Computed values

crystal & symmetry & system & method & result \\
\hline
MgTaPd6 intermetallic & P4/mmm, tetragonal & - & LAK & average DOS within approximately ±0.2 eV of the Fermi level 0.366 states/eV per atom \\
Ge3Sn2S3Se2 & R3m, rhombohedral & at 2 GPa & HSE06 & calculated electronic band gap 0.39 eV \\